DFT results

Hf2ZrTe3H6 in Cm, #8; PET-OMAD-S (machine-learned potential); shear modulus (Hill average) 73.77 GPa; Young's modulus (Hill average) 170.8 GPa; Poisson's ratio (Hill average) 0.158; longitudinal speed of sound in a polycrystal 4.574 km/s; transverse speed of sound in a polycrystal 2.916 km/s; elastic Debye temperature 402.2 K
GeNb2SiSb2 in P-4m2, #115; PET-OMat-S (machine-learned potential); shear modulus (Hill average) 75.93 GPa; Young's modulus (Hill average) 188.7 GPa; elastic constant C11 182.9 GPa; elastic constant C12 91.09 GPa; elastic constant C13 82.31 GPa; elastic constant C33 225.8 GPa